DFT results

We ran DFT (r2SCAN) on Ba3Mg2Zn3 (space group Cmcm) and found that its Ba 5d contribution to N(EF) in states per eV per Ba atom is 0.89 and its Zn 3d contribution to N(EF) in states per eV per Zn atom is 0.004.
We ran DFT (r2SCAN) on PdPt5P (space group P4/mmm, #123) and found that its Pd 4d contribution to N(EF) in states per eV per Pd atom is 0.60, its Pt 5d contribution to N(EF) in states per eV per Pt atom is 0.74 and its P 3p contribution to N(EF) in states per eV per P atom is 0.22.
We ran DFT (r2SCAN) on Pd2V3TeS6 (space group P-62m) and found that its Pd 4d contribution to N(EF) in states per eV per Pd atom is 0.76, its V 3d contribution to N(EF) in states per eV per V atom is 0.86, its Te 5s contribution to N(EF) in states per eV per Te atom is 0.067, its Te 5p contribution to N(EF) in states per eV per Te atom is 0.70 and its S 3p contribution to N(EF) in states per eV per S atom is 0.12.
We ran DFT (r2SCAN) on Ba2AuIn (space group P4/mmm, #123) and found that its Ba 5d contribution to N(EF) in states per eV per Ba atom is 0.70, its Au 5d contribution to N(EF) in states per eV per Au atom is 0.035, its In 5s contribution to N(EF) in states per eV per In atom is 0.033 and its In 5p contribution to N(EF) in states per eV per In atom is 0.83.